First-principles data

We ran r²SCAN ΔSCF on r²SCAN+rVV10 geometries on a surface Ti atom (bonded to 5 N, and to Cl of the adsorbate; level with the adsorbate-free surface's top heavy atom) beside the adsorbed product of the step SiMe3Cl → SiMe3* + Cl* on bare TiN(100) (coverage 0.86 per nm²) (remark: its lab check passed, but had no case like this; the product may have lower forms) and found that its Ti 2p3/2 BE shift from the substrate signal is 0.43 eV, its initial-state contribution to the Ti 2p3/2 core-level shift relative to the substrate peak is 0.53 eV and its core-hole screening contribution to the Ti 2p3/2 BE shift relative to the substrate signal is -0.10 eV. We ran PBEsol ΔSCF on r²SCAN+rVV10 geometries on a surface Ti atom (bonded to 7 Si, and to O of the adsorbate; 0.1 Å below the adsorbate-free surface's top heavy atom) beside reacted NO (split into N (on Si and Ti) and O (on Si and Ti)) on bare C54-TiSi2(001) (coverage 0.64 per nm²) (remark: its lab check passed, but had no case like this; the thin slab distorts; the surface is metastable, as it has a lower form; other products may be lower) and found that its Ti 2p3/2 BE shift from the substrate signal is 0.39 eV.